Simulation summary

* ScIr2Si2 (I4/mmm): r2SCAN net magnetic moment μ 0.00 μB/atom
* antiperovskite AuRb3O: r2SCAN formation enthalpy -0.75 eV atom⁻¹
* NbSr2O4 (I4/mmm): PBEsol+DMFT at 600 K, paramagnetic DMFT mass renormalization 1.46, Sommerfeld parameter γ per f.u. in dynamical mean-field theory (DMFT) 14.3 mJ/(mol K²), maximum instantaneous local moment along a single axis (DMFT) 1.49 Bohr magnetons, DMFT long-time local moment along one axis in the paramagnetic state, maximum over sites 0.38 Bohr magnetons, Eg (DMFT, paramagnetic) 0.0 eV
* SrSeO4 (I4_1/a), (001)-oriented surface: r2SCAN E_vac − E_VBM 7.51 eV
* SiO2 (Cm): HSE06 calculated band gap Eg 7.41 eV; vs experiment: SiO2 (phase not stated): band gap = 9.0 eV (indirect)
* CdAs2 (I4122), (411) surface: r2SCAN+rVV10 γ_surf 0.70 J/m2
* GaCdSbS (R3m), (11-20)-oriented surface: r2SCAN E_vac − E_VBM 5.11 eV
* Ca2NF (R-3m): AFQMC on cohesion (against r2SCAN) cohesive energy correction ΔE_coh from AFQMC -0.22 eV atom⁻¹
* Na2HgTe2 (Ibam): r2SCAN+rVV10 (remark: the crystal is unstable) energy liberated on incorporation of O2 4.51 eV per molecule
* TiMg2O4 (P4_322): r2SCAN volume 10.7 Å³ per atom
* Li4BeF6 (P-1): HSE06 calculated band gap Eg 10.01 eV
* SiAs (R3m): r2SCAN volume 23.9 Å³ per atom